Computed values

At the r2SCAN+D3(BJ) level, C₁₆H₁₄IN₃S₂ in P1, no. 1 (under 6 GPa) shows a density of 2.292 g/cm³, a mean distance to the nearest neighbour of 1.212 Å, a shortest distance from H to its first shell of neighbours of 1.069 Å, a longest distance from H to its first shell of neighbours of 1.088 Å and a change in volume of -20.92 %.
According to r2SCAN, Sc5MnPd4 in P4/mmm has a density of 6.461 g/cm³, a mean distance to the nearest neighbour of 2.858 Å, a lattice constant a of 3.291 Å, a lattice constant c of 16.74 Å and a mean distance from the Mn site to its 8 nearest neighbours of 2.904 Å.
According to r2SCAN, CuHg2AlSe4 in Cm has a density of 6.601 g/cm³, a mean distance to the nearest neighbour of 2.459 Å, a lattice constant a of 15.44 Å, a lattice constant b of 4.112 Å, a lattice constant c of 7.143 Å and a β of the conventional cell of 116.4 °.
At the r2SCAN level, ZnNi₅ in P6̄2m, no. 189 shows a density of 9.154 g/cm³, a mean distance to the nearest neighbour of 2.465 Å, a lattice constant a of 4.303 Å, a lattice constant c of 4.060 Å and a shortest distance from Ni to another atom of 2.451 Å.
According to r2SCAN+D3(BJ), KSbBr4 in C2/m has a density of 3.837 g/cm³, a mean distance to the nearest neighbour of 2.881 Å, a lattice constant a of 12.44 Å, a lattice constant b of 4.231 Å, a lattice constant c of 8.177 Å and a β of the conventional cell of 104.9 °.
According to r2SCAN, LaPtInO6 in P312 has a density of 7.019 g/cm³, a lattice constant a of 5.435 Å, a lattice constant c of 5.038 Å and a mean distance from the In site to its 6 nearest neighbours of 2.164 Å.
At the r2SCAN level, LaPtGaSi in Cmcm, no. 63 shows a density of 8.720 g/cm³, a mean distance to the nearest neighbour of 2.666 Å, a lattice constant a of 4.375 Å, a lattice constant b of 17.34 Å, a lattice constant c of 4.336 Å and a mean distance from the Ga site to its 3 nearest neighbours of 2.541 Å.
According to r2SCAN, CoP₂ in Pa3̄, no. 205 has a density of 5.072 g/cm³, a mean distance to the nearest neighbour of 2.205 Å, a lattice constant a of 5.409 Å and a mean distance from the Co site to its 6 nearest neighbours of 2.258 Å. Experimentally, CoP2 (monoclinic, P21/c) has a density of 5.08 g/cm³ (300 K).
According to r2SCAN, Na₂ScFeO₄ in P2/m, no. 10 has a density of 3.944 g/cm³, a mean distance to the nearest neighbour of 2.155 Å, a lattice constant a of 5.336 Å, a lattice constant b of 3.097 Å, a lattice constant c of 5.660 Å and a β of the conventional cell of 108.4 °.
According to PBEsol, TiFe₄Zn in F4̄3m, no. 216 (ε_biax = +0.8% in the (110) plane) (remark: doubtful) has a density of 7.746 g/cm³, a mean distance to the nearest neighbour of 2.450 Å, a shortest distance from Fe to its first shell of neighbours of 2.301 Å, a longest distance from Fe to its first shell of neighbours of 2.364 Å and a strain normal to the (110) plane of -0.567 %.
According to PBEsol, DyAuPd4 in F-43m has a density of 12.85 g/cm³, a mean distance to the nearest neighbour of 2.763 Å, a lattice constant a of 7.403 Å and a mean distance from the Dy site to its 16 nearest neighbours of 3.104 Å.
At the PBEsol level, Ag₃Co₅ in Pmm2, no. 25 shows a density of 9.962 g/cm³, a mean distance to the nearest neighbour of 2.489 Å, a lattice constant a of 2.617 Å, a lattice constant b of 8.491 Å, a lattice constant c of 4.638 Å and a mean distance from the Ag site to its 12 nearest neighbours of 2.663 Å.
At the PBEsol level, AuCd₂AlTe₄ in I4̄2m, no. 121 shows a density of 6.264 g/cm³, a mean distance to the nearest neighbour of 2.694 Å, a lattice constant a of 6.341 Å, a lattice constant c of 12.65 Å and a mean distance from the Au site to its 4 nearest neighbours of 2.726 Å.
According to r2SCAN, MgZn₂SSe₂ in P3m1, no. 156 has a density of 5.182 g/cm³, a mean distance to the nearest neighbour of 2.610 Å, a lattice constant a of 3.737 Å, a lattice constant c of 9.142 Å and a mean distance from the Zn site to its 6 nearest neighbours of 2.632 Å.
At the PBEsol level, Cu₁₂Zn₃Sn in P4/mmm, no. 123 shows a density of 9.079 g/cm³, a mean distance to the nearest neighbour of 2.553 Å, a lattice constant a of 3.695 Å, a lattice constant c of 14.43 Å and a mean distance from the Cu site to its 12 nearest neighbours of 2.593 Å.
According to PBEsol, BaSrZr₂O₆ in P4/mmm, no. 123 has a density of 5.816 g/cm³, a mean distance to the nearest neighbour of 2.243 Å, a lattice constant a of 4.158 Å, a lattice constant c of 8.313 Å and a mean distance from the Zr site to its 6 nearest neighbours of 2.079 Å.